Crystal & Symmetry & Case & Method & Remark & Result \\
\hline
orthorhombic FeCrTe2 & Pmma, no. 51 & SL with (m, n) = (1, 1) & SevenNet-l3i5 (machine-learned potential) & not the ground state & bulk modulus 50 GPa \\
hexagonal ordered W0.5Mo0.5SeS & P-6m2, no. 187 & SL with (m, n) = (2, 2) & rev-vdW-DF2 & - & arithmetic mean of the Voigt and Reuss shear moduli 36.97 GPa; VRH-averaged elastic modulus E 90.00 GPa; c11 206.3 GPa; c12 47.23 GPa; c13 10.87 GPa; c33 48.90 GPa \\